LAK on r²SCAN geometries gives an O atom (bonded to 1 In, 1 Ga and 2 Zn; 2.34 Å from the defect) at an O vacancy (charge +2; the missing O was bonded to 3 In and 1 Ga; nearest metals Ga at 2.2 Å, In at 2.2 Å, In at 2.3 Å, In at 2.6 Å and Ga at 3.4 Å) in amorphous InGaZnO4 (remark: such values missed their lab check; a learned potential made the glass) a quadrupole coupling C_Q of ¹⁷O of 3.14 MHz.